Computed values

Calculations on a substitutional F impurity at the O site (site 1 of 4) in CuZnP2O7 (C2) (1 out of 28) with r²SCAN yield a total magnetic moment per cell of 3 μ_B.
With HSE, we obtain for a substitutional Al impurity at the Zn site in intermetallic Y2Rh2Zn (Immm) (25% Al doping) a DOS within ~0.4 eV of EF of 0.380 states/eV per atom.
Calculations on a neutral Ca-on-Sb antisite (5-fold site) in Ca2MgPd4Sb3 (P-4m2) (30-atom cell) with HSE yield a DOS within ~0.4 eV of EF of 0.314 states/eV per atom.
With r²SCAN, we obtain for digallium pentatelluride (I4/m) a unit cell dimension a of 8.147 angstrom and a lattice parameter c of 6.921 angstrom. In the lab, it shows a = 7.913, c = 6.848 Å (tetragonal).
With HSE, we obtain for Au substituting for In in corundum-type In2O3 (R-3c) (1 in 12) a substitution energy E_sub of 5.91 eV.
With r²SCAN+SOC, we obtain for intermetallic AuAl (I4/mcm) (remark: doubtful: it includes the strain energy of another functional's geometry) a heat of formation of -0.36 eV atom⁻¹. In the lab, AuAl (phase not stated) shows a formation enthalpy of -18.5 kcal/mol (298 K).
With r²SCAN, we obtain for intermetallic NiZn13 (C2/m) a DOS within ~0.4 eV of EF of 0.216 states/eV per atom.
Calculations on a (100) thin film of intermetallic Mg4Pt2Ga3 (slab thickness of about 14 Å, surface indexed in the ordered cell) with SCAN+rVV10 yield a DOS within ~0.2 eV of EF of 0.250 states/eV per atom.
Calculations on Sb substituting for Se in CdZn5SeTe5 (P3m1) (1 in 4) with r²SCAN yield a substitution energy E_sub of 2.37 eV.
With optPBE-vdW, we obtain for Cu5SbAs2Se8 (P1) (intermediate defect pair) a DOS within ~0.4 eV of EF of 0.454 states/eV per atom.
Calculations on intermetallic Ni3InAl2 (P4/mmm) with r²SCAN+rVV10 yield a volume per atom of 12.7 Å^3/atom.
Calculations on the (100) facet of calcium manganese fluoride CaMnF6 (C2/m) (7.8 Å thick layer) with HSEsol yield an electron affinity of 5.63 eV.